DFT results

rigid-ion Morse (force field) run on LiNbO3-type MnSnO3 finished: Hill-averaged shear modulus GH = 90.31 GPa, modulus of elasticity (Hill average) = 229.4 GPa, polycrystalline Poisson's ratio ν (Hill average) = 0.270, vL (polycrystal) = 6.784 km/s, transverse sound velocity vt of the polycrystalline aggregate = 3.806 km/s, Debye temperature derived from elastic moduli = 553.8 K
PET-OMat-S (machine-learned potential) run on TiSiO4 (Cmmm) finished: atomic volume = 9 A^3/atom